Q: What does DFT (r2SCAN) give for a neutral vacant zinc site in Mg$_{5}$Ag$_{2}$Zn (space group Pbam) (pure-element reservoirs, 32-atom supercell)?
A: The formation energy is 0.4 eV.

Task: estimate the hybrid DFT (HSE06) result for a neutral vacant silicon site in Pd$_{5}$SnSi (space group P4/mmm) (pure-element reservoirs, 28-atom supercell) (remark: doubtful: it includes the strain energy of another functional's geometry).
Answer: formation energy 4.2 eV

Task: estimate the r2SCAN+rVV10 result for a neutral As interstitial in Pb4AsI5 (space group P-1) (30-atom cell, from the pure elements) (remark: doubtful).
Answer: formation energy 1.4 eV

Task: estimate the DFT (r2SCAN) result for a neutral vacant hafnium site in Sc$_{2}$Hf$_{2}$N$_{3}$ (space group P$\bar{1}$) (pure-element reservoirs, 28-atom supercell).
Answer: formation energy 3.4 eV

Task: estimate the DFT (r2SCAN) result for a neutral vacant oxygen site (3-fold site) in BaMnS$_{2}$O$_{8}$ (space group P321) (pure-element reservoirs, 36-atom supercell) (remark: doubtful: the cells may differ in a second way, such as a distortion that only some of them made, so their differences needn't come from the stated change).
Answer: formation energy 2.8 eV

Task: estimate the DFT (r2SCAN) result for a neutral vacant magnesium site in MgSc$_{2}$In (space group Cmcm) (pure-element reservoirs, 32-atom supercell).
Answer: formation energy 1.4 eV

Task: estimate the DFT (r2SCAN) result for a neutral indium-on-yttrium antisite defect in YSc$_{2}$InN$_{4}$ (space group P2/m) (pure-element reservoirs, 32-atom supercell).
Answer: formation energy 4.1 eV

Q: What does DFT (PBEsol) give for a neutral vacant antimony site (site 2 of 3) in In$_{7}$As$_{2}$Sb$_{5}$ (space group C2/m) (pure-element reservoirs, 42-atom supercell)?
A: The formation energy is 0.4 eV.

Task: estimate the hybrid DFT (HSE06) result for a neutral Zn interstitial in SrZn4Si3 (space group P4/mmm) (32-atom cell, from the pure elements) (remark: doubtful: it includes the strain energy of another functional's geometry).
Answer: formation energy 1.7 eV

Q: What does hybrid DFT (HSE06) give for a neutral silicon-on-palladium antisite defect (next to 4 Ge, 4 Ni, 4 Pd and 1 Si) in Pd$_{2}$Ni$_{2}$GeSi (space group P4mm) (pure-element reservoirs, 24-atom supercell) (remark: doubtful: it includes the strain energy of another functional's geometry)?
A: The formation energy is 3.2 eV.

Q: What does SCAN+rVV10 give for a neutral H interstitial in RhPd3 (space group Pm-3m) (32-atom cell, Pd-rich) (remark: doubtful: it includes the strain energy of another functional's geometry)?
A: The formation energy is -0.1 eV.

Task: estimate the r2SCAN+D4 result for a neutral vacant aluminum site (site 3 of 3) in GaAlO$_{3}$ (space group Cm) (pure-element reservoirs, 30-atom supercell).
Answer: formation energy 12.5 eV

Task: estimate the DFT-LDA result for a neutral vacant tellurium site (site 6 of 7) in MgCd$_{5}$ZnTe$_{7}$ (space group R3m) (pure-element reservoirs, 42-atom supercell) (remark: doubtful: it includes the strain energy of another functional's geometry).
Answer: formation energy 3.2 eV

Task: estimate the DFT (PBEsol) result for a neutral Fe vacancy in CrFe4Rh (space group F-43m) (24-atom cell, from the pure elements) (remark: doubtful).
Answer: formation energy 1.6 eV

Q: What does hybrid DFT (HSE06) give for a neutral vacant tantalum site in Ti$_{3}$TaC$_{2}$N$_{2}$ (space group R$\bar{3}$m) (pure-element reservoirs, 32-atom supercell) (remark: doubtful: it includes the strain energy of another functional's geometry)?
A: The formation energy is 5.7 eV.

Q: What does DFT (r2SCAN) give for a neutral Ga vacancy (site 2 of 2) in Ba2InGa3 (space group Fmmm) (24-atom cell, from the pure elements)?
A: The formation energy is 1.7 eV.

Task: estimate the DFT (r2SCAN) result for a neutral N vacancy in MgSc3N (space group Pm-3m) (35-atom cell, from the pure elements).
Answer: formation energy 4.6 eV

Q: What does r2SCAN+rVV10 give for a neutral B interstitial in CrB2 (space group P63/mmc) (48-atom cell, Cr-rich)?
A: The formation energy is 2.2 eV.

Task: estimate the DFT (r2SCAN) result for a neutral niobium-on-arsenic antisite defect in TiNb$_{2}$As (space group P1) (pure-element reservoirs, 32-atom supercell).
Answer: formation energy 3.9 eV

Task: estimate the PET-OMat-S (machine-learned potential) result for a neutral Cs vacancy in Cs2Mn3Te4 (space group Ibam) (36-atom cell, from the pure elements) (remark: not the ground state).
Answer: formation energy 1.9 eV

Q: What does DFT-LDA give for a neutral interstitial lithium atom in CdZn$_{5}$S$_{6}$ (space group R3) (pure-element reservoirs, 24-atom supercell)?
A: The formation energy is 0.8 eV.

Task: estimate the hybrid DFT (HSE06) result for neutral antisite Nb on the Te sublattice (Nb_Te) (next to 3 Cu and 1 Nb) in tetragonal Cu6NbWTe8 (space group P-4m2) (32-atom supercell, referenced to the pure elements) (remark: doubtful: it includes the strain energy of another functional's geometry).
Answer: formation energy 4.8 eV

Q: What does SevenNet-0 (machine-learned potential) give for a neutral Hf-on-Ti antisite (site 1 of 3) in Ti5Hf2C2N5 (space group C2/m) (42-atom cell, from the pure elements)?
A: The formation energy is -0.1 eV.

Task: estimate the hybrid DFT (HSE06) result for a neutral copper-on-sulfur antisite defect in CsCu$_{3}$S$_{2}$ (space group P$\bar{3}$m1) (pure-element reservoirs, 36-atom supercell) (remark: doubtful: it includes the strain energy of another functional's geometry).
Answer: formation energy 4.6 eV

Task: estimate the PET-OMat-S (machine-learned potential) result for a neutral vacant tellurium site in Zr$_{2}$BTe (space group P6$_{3}$/mmc) (pure-element reservoirs, 32-atom supercell).
Answer: formation energy 3.1 eV

Q: What does DFT (r2SCAN) give for a neutral vacant lanthanum site in LaRuRhAs$_{2}$ (space group I$\bar{4}$m2) (pure-element reservoirs, 25-atom supercell)?
A: The formation energy is 3.3 eV.

Q: What does DFT (PBEsol) give for a neutral vacant aluminum site (next to 10 Al and 2 Au) in AuAl$_{7}$ (space group Fm$\bar{3}$m) (gold-rich, 64 atoms/cell) (remark: doubtful)?
A: The formation energy is 0.5 eV.

Q: What does DFT (PBEsol) give for a neutral Se vacancy (next to 2 Hf and 1 Sn) in a sheet of HfSn2S2Se4 (27-atom cell, from the pure elements)?
A: The formation energy is 1.5 eV.

Task: estimate the DFT-LDA result for a neutral N interstitial in Au2Cu (space group P-62m) (27-atom cell, Au-rich) (remark: doubtful: it includes the strain energy of another functional's geometry).
Answer: formation energy 1.7 eV

Task: estimate the DFT (PBEsol) result for a neutral hafnium-on-tin antisite defect in HfZrSn (space group Pnma) (pure-element reservoirs, 24-atom supercell).
Answer: formation energy 1.8 eV

Task: estimate the hybrid DFT (HSE06) result for a neutral Y vacancy in YAuBi2 (space group P4/mmm) (32-atom cell, from the pure elements) (remark: doubtful: it includes the strain energy of another functional's geometry).
Answer: formation energy 2.3 eV

Task: estimate the PET-OMat-S (machine-learned potential) result for a neutral Ag vacancy (site 1 of 2) in Ag3GaAl2 (space group Pmmn) (24-atom cell, from the pure elements).
Answer: formation energy 0.6 eV